DFT results

| formula | space group | functional | mean atomic volume [A^3/atom] |
|---|---|---|---|
| Li2Zn4O5 | I-4 | DFT-r2SCAN | 10.8 |
| CuBe2BS4 | I-4 | HSEsol | 14.0 |
| GeSb2Te | R3m | DFT-r2SCAN | 31.8 |
| SrNi2As4 | I4/mmm | DFT-r2SCAN | 20.4 |